Simulation summary

With DFT (LDA), we obtain for the (11-20) surface of PbSnSSe [R3m] (10.7 Å film) an electron affinity of 4.01 eV. Calculations on In-site Ti in indium gallium arsenide InGa₂As₃ [No. 119] (1 out of 5) with WC yield a net spin moment of the cell of 0.926 μB and a largest spin moment on one atom of 0.796 μB. Calculations on Si₄GeSn₃ [No. 160] with DFT-PBEsol yield a lattice constant a of 4.163 Å and a lattice constant c of 40.83 Å. Calculations on the (001) surface of AlTaO₄ (aluminum tantalate) [No. 13] (4.9 Å thick film) with HSE06@PBE yield an ionization potential of 7.97 eV.